Simulation summary

formula & space group & system & theory & remark & result \\
\hline
tetragonal U$_2$Co$_2$Al & No. 127 & - & HSE06 & - & density of electronic states g(E) within roughly 0.4 eV on either side of the Fermi level 0.872 states/eV per atom \\
BeP2 & C2/c & (001) surface, 7.5 Å film & PBEsol & - & theoretical smallest valence-to-conduction band gap at the same k-point 0.782 eV \\
Ta2Mn3Si & P63/mmc & - & PET-OMat-S (machine-learned potential) & without LO-TO splitting & highest Γ-point phonon frequency 431 cm^-1 \\
tetragonal Ga$_2$S$_2$Te & No. 109 & substitutional P impurity at the S site, substitution level 1/12 & r2SCAN & doubtful & net magnetic moment of the simulation cell (spin only) 0.333 Bohr magnetons; largest local spin magnetic moment μ$_{spin}$ 0.071 Bohr magnetons \\
trigonal Tl$_2$ZrF$_6$ & No. 164 & - & r2SCAN & - & lattice constant a 6.111 angstrom; lattice parameter c 4.787 angstrom \\
monoclinic Zr$_4$GeP$_2$ & No. 11 & neutral Zr on the Ge site, 28 atoms per supercell, pure elements as reference & r2SCAN & - & formation energy E$_f$ 3.70 eV \\
tetragonal Zr$_2$Nb & No. 129 & - & HSE06 & doubtful: it includes the strain energy of another functional's geometry & E$_f$ 0.09 eV atom⁻¹ \\
rhombohedral Mg$_4$HfZr$_3$Cu$_3$AgIn$_4$ & No. 160 & - & PET-OMAD-S (machine-learned potential) & - & modulus of rigidity (Hill average) 27.05 GPa; E$_{Hill}$ 73.50 GPa; maximum phonon frequency at Γ (simulation cell) 258.6 cm^-1; energy relative to the composition-weighted average of Mg$_4$Hf$_4$Cu$_3$AgIn$_4$ and Mg$_4$Zr$_4$Cu$_3$AgIn$_4$ in their P-43m forms -1.315 meV/atom; Hill-averaged Poisson ratio 0.358; polycrystalline longitudinal elastic wave velocity v$_l$ 4.128 km/s \\
tetragonal LaNiAs$_2$ & No. 129 & (100)-oriented surface, d$_{slab}$ = 5.9 Å & PBEsol & - & work function φ 3.72 eV \\
Nb5Si3 & Fmmm & Pb substituting for Nb (4-fold site), 1 in 20 & PBEsol & - & substitution energy E$_{sub}$ 4.78 eV \\
orthorhombic Zr$_6$FeCo$_5$ & No. 65 & - & PBEsol & without LO-TO splitting & highest Γ-point phonon frequency 225 cm^-1 \\
monoclinic Cs$_6$AgAu$_3$I$_2$ & No. 5 & - & WC & doubtful: it includes the strain energy of another functional's geometry & E$_f$ -0.59 eV atom⁻¹ \\
monoclinic Hf$_2$Ni$_2$Si$_3$ & No. 11 & substitutional Ge impurity at the Si site (3-fold site), substitution level 1/12 & HSE06 & - & substitution energy E$_{sub}$ 0.49 eV \\
tetragonal Sr$_3$Ir$_4$Sn$_4$ & No. 121 & - & vdW-DF-C09 & - & density of electronic states g(E) within roughly 0.4 eV on either side of the Fermi level 0.479 states/eV per atom \\
tetragonal FrLiZnPo$_2$ & No. 119 & (100)-oriented surface, d$_{slab}$ = 4.6 Å & r2SCAN+D3(BJ)-ATM & doubtful: it includes the strain energy of another functional's geometry & γ$_{surf}$ 0.31 J m-2 \\
monoclinic Li$_4$ScIn$_3$Te$_8$ & No. 12 & - & MS0 & doubtful: it includes the strain energy of another functional's geometry & E$_f$ -0.71 eV atom⁻¹ \\
NaBS2 & R-3c & Pb substituting for Na, 16.7% Pb & LDA & doubtful: the moment doesn't fit the electron count, so bands are partly filled on this k-mesh & net magnetic moment of the simulation cell (spin only) 0.859 Bohr magnetons; largest local spin magnetic moment μ$_{spin}$ 0.101 Bohr magnetons \\
cubic Ba$_3$Ta$_4$O$_{12}$ & No. 229 & substitutional Bi impurity at the Ta site, substitution level 1/8 & PBEsol & - & substitution energy E$_{sub}$ 5.41 eV \\
orthorhombic PtPd$_{14}$Bi & No. 38 & neutral vacancy on the Pd sublattice (site 2 of 7), periodic cell with 32 atoms & PBEsol & - & density of electronic states g(E) within roughly 0.4 eV on either side of the Fermi level 1.429 states/eV per atom \\
monoclinic YSc$_4$InN$_6$ & No. 6 & substitutional C impurity at the N site (next to 1 In, 3 Sc and 2 Y), substitution level 1/12 & r2SCAN & - & lattice constant a 5.646 angstrom; length of lattice vector b 3.269 angstrom; lattice parameter c 7.975 angstrom; mean dopant–neighbour distance over the 6 closest atoms 2.331 angstrom; per-atom volume change ΔV/V$_0$ 1.023 % \\
rhombohedral Sc$_4$RuCu$_2$Ga & No. 166 & substitutional Si impurity at the Ga site, substitution level 1/4 & r2SCAN & - & substitution energy E$_{sub}$ -0.14 eV \\
monoclinic SrCa$_2$V$_2$O$_8$ & No. 12 & - & HSE06 & - & electron effective mass m* 1.85 m_0 \\
ZrTi3Ge2 & I4mm & (100) surface, 5.6 Å film & PET-MAD-S 1.6 (machine-learned potential) & - & γ$_{surf}$ 2.10 J m-2 \\
Ca2HfThBr12 & #25 & V_Br× (site 8 of 8), 32-atom cell & rVV10 & - & net magnetic moment of the simulation cell (spin only) 1 Bohr magnetons; largest local spin magnetic moment μ$_{spin}$ 0.205 Bohr magnetons \\